First-principles data

At the EAM (force field) level, the (0 0 1) surface plane of monoclinic Pd2Au2AgCu2 (C2/m, #12) (film thickness 17.7 Å) shows a surface energy of 1.58 J/m².
According to DFT (PBEsol), triclinic Pd8Ni3Pt (P1, #1) has a volume of 13.8 Å³ per atom.
At the optB86b-vdW level, Se_i^× in monoclinic K2PbZrSe4 (P2/m, #10) (supercell of 32 atoms) shows a calculated widest gap near the Fermi level of 0.756 eV and a calculated gap between filled and empty levels of 0.756 eV.
According to DD-PBE0, Pt_Si (site 1 of 2) in two-layer pseudowollastonite (calcium metasilicate) (C2/c, #15) (1 out of 6) (remark: doubtful) has a calculated widest gap near the Fermi level of 3.627 eV.
According to HSE06 hybrid DFT, Cd_Au (next to 6 Ag and 6 Au) in trigonal Au7Ag2 (P-31m, #162) (1 out of 21) (remark: doubtful) has a substitution energy of -0.24 eV.
According to r2SCAN meta-GGA, tetragonal YZr2Pd9 (P4/mmm, #123) has a lattice constant a of 4.029 Å and a lattice constant c of 12.08 Å.
At the r²SCAN-L level, Al_As in orthorhombic MgRuAs (Pnma, #62) (1 out of 8) shows a density of states within about 0.4 eV of the Fermi level of 0.443 states/eV per atom.
According to MACE-MPA-0 (machine-learned potential), orthorhombic CrFe4Al6 (Immm, #71) has a shear modulus (Hill average) of 51.87 GPa, a Young's modulus (Hill average) of 134.3 GPa, a highest zone-centre vibration of the computed cell of 354.6 cm⁻¹, an energy of mixing from Fe5Al6 and Cr5Al6 in the Immm structure of 24.54 meV/atom, a Poisson's ratio (Hill average) of 0.295 and a longitudinal speed of sound in a polycrystal of 5.963 km/s.
According to OFR2, the (001) surface of Ba2NiO4 (I4/mmm) (12.9 Å film) has a density of states within about 0.2 eV of the Fermi level of 1.004 states/eV per atom.
At the DFT (PBEsol) level, the (1 0 1) surface plane of tetragonal Nb4GaSb2 (I4/mcm, #140) (film thickness 8.9 Å) shows a work function of 4.14 eV.
At the DFT (PBEsol) level, the (11-20) surface plane of hexagonal Hf4InC2Sb (P-6m2, #187) (film thickness 5.0 Å) shows a calculated band gap of 0.00 eV.
According to optB88-vdW, a sheet of BiBr3 (P21/c) (2 layers) has an electron affinity of 4.60 eV.
According to r²SCAN+D3(BJ)-ATM, N_C in orthorhombic Ge5Si2C (Cmm2, #35) (1 out of 4) has a substitution energy of -0.02 eV.
According to r2SCAN meta-GGA, v_S^× (site 2 of 2) in orthorhombic ZrSSe (Pmn2_1, #31) (24-atom host supercell, chemical potentials taken from the elemental phases) (remark: doubtful: it includes the strain energy of another functional's geometry) has a formation energy of 3.91 eV.
At the r2SCAN meta-GGA level, v_Cu^× (site 2 of 2) in hexagonal AuCu6In (P-6m2, #187) (supercell of 24 atoms) shows a density of states within about 0.4 eV of the Fermi level of 0.273 states/eV per atom.
At the HSE06 hybrid DFT level, tetragonal Au3SnSb2 (I4/mmm, #139) shows a density of states within about 0.4 eV of the Fermi level of 0.365 states/eV per atom.
According to SCAN+rVV10, Ga substituting for Al (site 1 of 3) in CuAl5 (P4/mmm) (1 in 20) has a density of states within about 0.4 eV of the Fermi level of 0.336 states/eV per atom.
According to DFT (PBEsol), cubic Co7Ni (Fm-3m, #225) has a formation energy of 0.01 eV per atom.
At the DFT-LDA level, Re_Sc in B1 scandium monoselenide (with 6.25% rhenium) shows a density of states within about 0.4 eV of the Fermi level of 0.594 states/eV per atom.
At the DFT (PBEsol) level, the (0001) surface plane of hexagonal CrCo3 (P6_3/mmc, #194) (film thickness 5.9 Å) (remark: doubtful) shows a work function of 5.12 eV.
According to DFT (PBEsol), the (10-10) surface plane of trigonal V3Mo2Cr4 (P-3m1, #164) (film thickness 3.6 Å) has a work function of 4.20 eV.
According to DFT-LDA, cubic La6In2CO (Fm-3m, #225) has a density of states within about 0.4 eV of the Fermi level of 0.551 states/eV per atom.
At the r2SCAN meta-GGA level, the (0 0 1) surface plane of monoclinic CoS2Cl2 (C2/m, #12) (film thickness 7.0 Å) (remark: doubtful: a missing or small moment may come from starting with too little spin, or none) shows a work function of 6.08 eV.
At the r²SCAN+SOC level, orthorhombic TaNb12Sb3 (Pmmm, #47) (remark: doubtful: the average over energy may be far from the value at the Fermi level itself, and can even change the other way) shows a density of states within about 0.4 eV of the Fermi level of 0.714 states/eV per atom.